Computed values

[HSE] Cu3SbTe4 (Pmn21), Bi substituting for Sb, 1 in 4: density of states within about 0.4 eV of the Fermi level = 0.274 states/eV per atom
[GGA-PBEsol] Ti2Ru3Ga (101) surface (P4/mmm), 11.5 Å film: work function = 3.75 eV
[rVV10] Sc3NiZn2 (010) surface (Cmmm), 13.7 Å film (remark: doubtful: it includes the strain energy of another functional's geometry): surface energy = 1.47 J/m²
[GGA-PBEsol] CsRhS2 (C2/m): volume = 21.5 Å³ per atom
[GGA-PBEsol] CaMgCu (100) surface (Pbcm), 5.7 Å film: density of states within about 0.2 eV of the Fermi level = 0.712 states/eV per atom
[r²SCAN] Sc2AuAl3 (R-3m), neutral aluminum antisite on the scandium site (Al_Sc), 24-atom cell: mean outward shift of the defect site's first shell of neighbours = -0.003 Å, largest shift of a host atom = 0.102 Å
[DFT-LDA] KPrTe2 (R-3m): net moment = 0.50 μB per atom
[PET-MAD-S 1.6 (machine-learned potential)] LiPdH (110) surface (P4/mmm), 9.7 Å film: surface energy = 0.94 J/m²
[GGA-PBEsol] davemaoite (CaSiO3) (Pm-3m), bismuth-on-silicon substitution (Bi_Si), 1 in 8 (remark: doubtful): net spin moment of the cell = 0.481 μB, largest spin moment on one atom = 0.103 μB
[HSE] NbVC (C2/m): density of states within about 0.4 eV of the Fermi level = 0.323 states/eV per atom
[TASK] Ta2VO6 (11-20) surface (P-31m), 10.3 Å film: largest spin moment on one atom = 2.675 μB
[GGA-PBEsol] RbVBr3, film with its surfaces parallel to the (10-10) planes, about 13 Å thick, with Cs for the outermost Rb: electron affinity = 2.24 eV
[r²SCAN] Sc2Hf2Co3 (R-3m), (10-11) surface, 11.2 Å film: mean distance to the nearest neighbour = 2.545 Å, distance between the film's outermost nuclei = 10.22 Å, shortest distance between two atoms = 2.477 Å
[PET-OMAD-S (machine-learned potential)] RbK2Tl3I6 (C2/m): transverse speed of sound in a polycrystal = 1.065 km/s, elastic Debye temperature = 101.6 K
[GGA-PBEsol] Mn3V9Si4 (Pm-3m): volume = 12.1 Å³ per atom
[SOGGA] YbGa2Al2 (I4/mmm), neutral nitrogen in an interstitial position (N_i), 25-atom cell (remark: doubtful): density of states within about 0.4 eV of the Fermi level = 0.279 states/eV per atom
[WC] Sr2AgGe2 (C2/m), neutral native germanium interstitial (Ge_i), 30-atom cell: density of states within about 0.4 eV of the Fermi level = 0.340 states/eV per atom
[r²SCAN+D3(BJ)-ATM] Ca2Rh3AgO8 (R3m): theoretical widest gap near the Fermi level = 1.047 eV, theoretical gap between filled and empty levels = 0.222 eV
[r²SCAN+rVV10] Sn2Te2Se (R-3m), 2D slab, 1 layer (remark: doubtful): work function = 4.88 eV
[PET-OMat-S (machine-learned potential)] BaMg5Pt2 (Immm): shear modulus (Hill average) = 20.16 GPa, Young's modulus (Hill average) = 52.15 GPa, Poisson's ratio (Hill average) = 0.293, longitudinal speed of sound in a polycrystal = 3.504 km/s, transverse speed of sound in a polycrystal = 1.895 km/s, elastic Debye temperature = 218.3 K
[vdW-DF] Mo3ReS6Se2 (Pmm2), neutral sulfur-site vacancy (V_S) (next to 2 Mo and 1 Re), 24-atom cell: density of states within about 0.4 eV of the Fermi level = 0.189 states/eV per atom
[r²SCAN] Ti3Ag4 (I4/mmm): volume = 16.9 Å³ per atom
[optB88-vdW] HfGe4SiN8 (R3m), neutral nitrogen-site vacancy (V_N) (next to 1 Si), 28-atom cell, from the pure elements (remark: doubtful: it includes the strain energy of another functional's geometry): defect formation energy = 2.37 eV
[HSE] Ni6In2C (P4/mmm), germanium-on-carbon substitution (Ge_C), 1 in 4: density of states within about 0.4 eV of the Fermi level = 0.429 states/eV per atom